Formula  System  Method  Remark  Areal density of contacts between zinc in the film and nitrogen in the electrode [per nm²]  Shortest Zn(film)–N(electrode) distance [Å]  ⟨d⟩ of Zn(film)–N(electrode) contacts [Å]  Areal density of contacts between zinc in the film and vanadium in the electrode [per nm²]  Shortest Zn(film)–V(electrode) distance [Å]  avg. contact length, film Zn to electrode V [Å]
shorted parallel-plate capacitor made of (0001)-oriented WZ ZnO and (111)-oriented, nitrogen-terminated VN electrodes  8 cation planes thick, rock-salt VN strained to fit the film, abrupt single-domain model, at the interface that the polarization points toward  r2SCAN+rVV10  not checked against measurements; an electrode reconstructed  11.1  2.07  2.13  11.1  2.86  3.08